Computed values

formula, symmetry, system, method, remark, result
the reaction AlF* + H* → Al* + HF* on Al/Ir-terminated IrAl(110), -, -, RPBE//rev-vdW-DF2, this method puts whole depositions too far uphill, energy of reaction with all species adsorbed separately 2.68 eV
a-Al₂O₃ with OH coverage of 7.2 nm⁻², -, "I atom (bonded to Hf, and to Al of the surface) of intact adsorbed HfI4, 0.90 nm⁻² coverage", r²SCAN on r²SCAN+rVV10 geometries, "one small patch, and a learned potential made the glass; the surface is metastable, as it has a lower form; a bond of the surface opens", "Bader charge on I in the ground state -0.62 e; Bader charge on I in the core-hole state, including the charge of the hole 0.06 e; core-hole-induced increase in the adsorbate's Bader electron count (overestimates CT) 0.16"
freestanding (100)-oriented tetragonal HfO₂ (P42/nmc) thin film with a thickness of 8 cation layers, -, "indexed with a = 3.6 Å, b = 3.6 Å, c = 5.2 Å, coverage of 3 HCl per 37 Å² on each surface", PBEsol on r²SCAN+rVV10 geometries, "not checked against measurements; rough, as the bare film leaves this phase", total-energy change on adsorption per HCl added to the pristine slab (negative if stabilizing) -1.266 eV
perovskite cell of 8 BaTiO₃ units with co-substitution of 1 Ti by Al and 1 O by F, -, "lowest-energy configuration found, relaxed at zero stress, space group Cm, pseudocubic axes a ≤ b ≤ c, single domain, clamped, 0 K", r²SCAN+rVV10 with PBEsol's Born charges and ε∞, "this method missed its lab check; functionals disagree over twofold along one direction; the cell is polar, so this may be a frozen ferroelectric's response", mean static dielectric constant ε0 106; static κ along the a axis 145; εb(0) 145; static dielectric constant along c 27.3
"OH/H-terminated Ge(100)-(2×1) (one of each per dimer, all OH on the same side of the dimer row)", -, "band of the Ge-O stretch of O bonded to Ge and Hf (mixed with the Hf-O stretch of O bonded to Ge and Hf; one mode per cell) at the reacting site after the step O-H* + Hf(NEtMe)4 → O-Hf(NEtMe)3* + HNEtMe, slab model with a cell area of 1.3 nm²", r²SCAN+rVV10, "not checked against measurements; this method's intensities are noisy on Si and Ge, and weak ones by twofold or more; the product may have lower forms", "integrated IR absorption intensity per cell, polarised along the surface normal 200 km/mol"
reaction SnCl₃(NH₂)(g) + e⁻ → SnCl₂(NH₂)⁺(g) + Cl⁻(g) + e⁻, -, -, CCSD(T)//ωB97X-D3(BJ), not checked against measurements, thermodynamic energy threshold E_thr at 0 K 8.10 eV
Ru(dmbd)(CO)3 adsorbed on Ru(0001) precovered with 7.5 O per nm², -, "1.59 nm² cell, dmbd: 2,3-dimethylbutadiene", r²SCAN+rVV10//rev-vdW-DF2, the same calculation in rev-vdW-DF2 missed its lab check on clean surfaces; an adsorbed state may be short-lived, "adsorption energy, with more negative values meaning stronger binding -2.98 eV"
α-cristobalite SiO2(101) with 4.9 single silanols per nm², -, "band of the Si-O stretch of OH bonded to Si (mixed with the motion of the slab's own bonds; bend of OH bonded to Si; the highest in wavenumber of 3 such; one mode per cell) at the reacting site after the step O-H* + Si(nPr)(OMe)3 → O-Si(nPr)(OMe)2* + MeOH, 1.6 nm² cell", PBEsol, such values missed their lab check in r2SCAN+rVV10; the product may have lower forms, harmonic frequency 1005 1/cm
diamond cubic Si, Fd-3m, "Al on Si's site next to Au on Si's site, charge +1, spin 1/2, about Cs symmetry", DD-PBE0 on HSE06 geometries, -, sum of Al atomic spin populations 0.02 electrons; sum of Au atomic spin populations 0.13 electrons; sum of Si atomic spin populations 0.85 electrons
rutile TiO₂, -, "(101) film strained 50% of the way to the lattice of SnO2, space group P1, the ideal rutile cell's axes", LDA, the same calculation in r2SCAN+rVV10 missed its lab check; its symmetry isn't settled; r2SCAN+rVV10 missed a lab check of how strain shifts anatase's soft mode; undoped rutile TiO2 comes out much too soft, soft-mode frequency (E ∥ a) 67 1/cm; soft-mode frequency (E ∥ b) 79 1/cm; soft-mode wavenumber along c 67 1/cm; proportion of the ionic dielectric response along a arising from the soft phonon 0.67; soft-mode fraction of the ionic dielectric constant along b 0.30; soft-mode fraction of the ionic dielectric constant along c 0.85
Os, "P6₃/mmc, no. 194", Ga_Os at the (0001) I2 stacking fault, r2SCAN, this method missed its lab check; the reference site may not be converged, Δγ per 1% of sites (dilute random solution estimate) -34.3 mJ/m²
adsorbed SiN on Al/Ni-terminated NiAl(110), -, -, RPBE//rev-vdW-DF2, the same calculation in rev-vdW-DF2 missed its lab check, E_f [NH₃(g)/SiH₄(g)/H₂(g) reference] 0.78 eV
4-layer stack of H-MoTe2 in AbA BcB CaC BcB stacking, -, "site order: bottom to top, uppercase = anion", rev-vdW-DF2, not checked against measurements, E_VBM − E_vac (top side) -4.973 eV; conduction-band minimum (CBM) measured from the upper-surface vacuum level -4.137 eV
zircon-type ZrSiO₄, -, "vacant Si site, charge -1, spin 1/2, about C1 symmetry, nucleus: O with 1 O at 1.31 Å, part of the defect and with the most spin", HSE06, the state is in doubt, ¹⁷O isotropic hyperfine coupling constant -58.3 MHz; anisotropic part b of the ¹⁷O hyperfine interaction (A∥ = a_iso + 2b) -115 MHz; oxygen-17 quadrupole coupling constant (QCC) 18.9 MHz; ηQ 0.56; net spin within the atom's Voronoi cell 0.668 electrons; atomic s spin population ρs (PAW sphere) 0.012 electrons
RhO(acac)* → RhO* + acac* on Rh(111), -, acac: acetylacetonate, r²SCAN+rVV10//rev-vdW-DF2, the same calculation in rev-vdW-DF2 missed its lab check; DFT didn't follow the whole path; the slab's lower magnetic state isn't used, activation barrier relative to the adsorbed reactant 1.30 eV
reactant complex of the gas-phase reaction HfCp2Cl2 + Si(OH)2(OSiH3)2 → Hf(OSi(OH)(OSiH3)2)Cp2Cl + HCl, -, singlet; second reactant: a molecular model of a geminal silanol; surface modeled: silica, ωB97X-D3(BJ), -, H–Cl separation for the bond created by the reaction 2.23 Å; H-Cl Mayer bond order (bond formed by the reaction) 0.10
ZnS, P63mc, "prismatic stacking fault on (11-20), with a shift of 1/2[1-101], repeated every 31 Å", TASK on r²SCAN geometries, not checked against measurements, calculated energy gap Eg of the pristine crystal (no fault) 4.000 eV
gas-phase dissociation Ta(NtBu)Br3⁺ → Ta(NtBu)Br2 + Br⁺, -, -, ωB97M-V//ωB97X-D3(BJ), not checked against measurements, 0 K dissociation energy 6.83 eV
Cu, "Fm3̄m, no. 225", "suspended 1.02 nm diameter [110]-oriented nanowire, 18 atoms per unit cell", r2SCAN, -, "fractional coordination loss 1 − ⟨Z⟩/Z_bulk of the ideal cut (neighbors within 3.03 Å) 22 %; undercoordinated atom fraction (as cut, before relaxation) 67 %"
low-density a-InGaZnO₄ model with ρ = 5.53 g·cm⁻³, -, "96 O atoms, defect-free, melt-quenched sample 2", r2SCAN, not checked against measurements; a learned potential made the glass, "mean initial-state O 1s BE shift from the all-site mean for the 10 sites with 1 In, 1 Ga and 2 Zn nearest neighbours 0.06 eV"
free-standing (112̄0)-cut membrane of corundum-structured Ga₂O₃ (R3̄c) comprising 3 cationic layers, -, "Miller indices referred to a 5.0 × 5.0 × 13.4 Å cell, clean surface", HSE06 on r²SCAN+rVV10 geometries, not checked against measurements, energy of the crystal that it was cut from relative to the bulk β (C2/m) phase 73.3 meV per cation
bare Mo(110), -, "bis(tert-butylimido)bis(dimethylamido)molybdenum adsorbed on a full inhibitor layer of butanal (bound by butanal → C4H7O* + ½ H2; 5.9 per nm²), less one molecule per cell,, 1.54 nm² cell, gas at 10 Pa", transition-state theory on optB88-vdW//r²SCAN+rVV10, not checked against measurements; with estimated vibrations, "log10(equilibrium coverage) of the molecularly adsorbed species at 250 °C, as a fraction of sites and with reactions neglected -6.9"
SrAl2Si2, P-3m1, r2SCAN structure, PBEsol + Boltzmann transport with a constant relaxation time, the same calculation in r2SCAN missed its lab check on Hall coefficients for a constant mean free path; the mean Hall coefficient's sign depends on the scattering that is assumed; so anisotropic that a polycrystal's value can lie far from the mean, "295 K ordinary Hall coeff. (low field, B along a, − for electrons, + for holes) -11.3 ×10⁻¹⁰ m³/C; low-field ordinary Hall coefficient RH at 295 K for B ∥ c -4.96 ×10⁻¹⁰ m³/C; ordinary ⟨RH⟩ (295 K, B → 0, orientation average) -9.17 ×10⁻¹⁰ m³/C"
"aqueous cleavage of the Sn-O bond of Sn(OH)3-OIn(OH)2(H2O) (a cluster model of an oxide of In, Ga, Zn or Sn, such as IGZO or ITO) by OH⁻", -, "3 additional explicit water molecules, 1 M etchant, hydrolysis", ωB97M-V/SMD//B3LYP-D4, "this method missed its lab check; the change with temperature is unreliable; the metal has fewer neighbors than in many solids, so may react far more easily than its film; the metal may hold too few waters; ωB97M-V's barriers on metals are below measured ones; forms with a further bridge, which can be much lower, were left out", Δ‡G at 80 °C (greatest increase from the reactants or any preceding local minimum) 40.1 kJ/mol; log10 of the Eyring rate constant per bond (s⁻¹) at 80 °C and 1 M etchant 6.9
LuRh₃B₂, "P6/mmm, no. 191", relaxed using the r2SCAN functional, LAK, -, "a-axis ρ₀λ figure of merit in the constant-mean-free-path approximation 31.4 ×10⁻¹⁶ Ω m²; ρλ along the c axis at constant λ 5.72 ×10⁻¹⁶ Ω m²; resistivity scaling figure of merit ρλ (constant-λ approximation, from orientation-averaged σ) 12.6 ×10⁻¹⁶ Ω m²"
interstitial O in amorphous In-Zn-O with an In/Zn atomic ratio of 1/3, -, "at a site where it rests at charge 0 as a peroxide ion, with O bonded to Zn at 2.00 Å, Zn at 2.08 Å, Zn at 2.22 Å, and O bonded to Zn at 2.04 Å, In at 2.13 Å, Zn at 2.13 Å, Fermi level at the conduction band minimum, against ½O2", r2SCAN, "a learned potential made the glass; not checked against measurements, and a related check on crystals missed; a single hole may be bound too weakly; one site in one model; a lower form of another sort isn't counted", formation energy in charge state -1 0.47 eV
amorphous In-Ga-Zn-O (In:Ga:Zn = 2:3:1), -, "O atom (bonded to 1 In and 2 Ga; 2.86 Å from the defect) at an O vacancy holding two H (charge +2; as one H on metal and a hydroxyl; the missing O was bonded to 2 In, 1 Ga and 1 Zn; nearest metals Ga at 1.8 Å, In at 2.2 Å, Zn at 2.5 Å, In at 2.5 Å and In at 3.6 Å)", r2SCAN, "not checked against measurements; a learned potential made the glass; without the cell's charged background, about 0.2 eV higher per unit of positive charge; with the core hole its sign may differ", initial-state oxygen 1s core-electron binding energy minus its mean value in the film without defects 0.00 eV; initial-state O 1s core-level shift (CLS) from the same atom's binding energy in the pristine structure 0.04 eV
a-In-Ga-O with an In:Ga atomic ratio of 1:5, -, -, HSE06, "a learned potential made the glass; this method's gaps are too narrow, to judge by measurements; larger cells give narrower gaps", calculated gap measured between the tail states 3.12 eV
ordered In₀.₇₅Al₀.₂₅As, "P4̄3m, no. 215", "Sb incorporated on the Al sublattice, ordered structure, atoms exchanged with the bulk elements", HSE06, not checked against measurements, formation energy (EF = Eg/2) 2.14 eV; ground-state defect charge for EF − EV = Eg/2 2 e; formation energy in the +2 charge state with the Fermi level at the valence band maximum 1.10 eV; formation energy in the +1 charge state with the Fermi level at the valence band maximum 1.81 eV
wurtzite-type AlN, -, "relaxed lattice, no epitaxial constraint", r²SCAN+rVV10, -, cell volume per cation 20.74 Å^3; c/a lattice parameter ratio 1.602; mean wurtzite internal parameter u 0.3817
nonpolar orthorhombic Pbcn polymorph of HfO₂ at an Sn cation fraction of 25%, -, "σ = 0, single SQS configuration, Hf₂₄Sn₈O₆₄", r2SCAN, not checked against measurements, shortest axis of the pseudocubic unit cell 4.879 Å; intermediate edge length of the pseudocubic cell 5.218 Å; maximum pseudocubic lattice parameter 5.732 Å
gas-phase EI fragmentation pathway GaCl(OH₂) + e⁻ → Ga(OH₂) + Cl⁺ + 2e⁻, -, -, PBE0-D3(BJ)//ωB97X-D3(BJ), not checked against measurements, thermodynamic energy threshold E_thr at 0 K 17.79 eV